compound & case & functional & remark & adsorption energy E_ads (negative = bound) [eV] \\
\hline
O₂ on Ru(101̄5) with 1.2 dmpd nm⁻² preadsorbed & 1.69 nm² cell, dmpd: 2,4-dimethylpentadienyl & rev-vdW-DF2 & this method missed its lab check on clean surfaces; an adsorbed state may be short-lived; it may split as it lands & -2.89 \\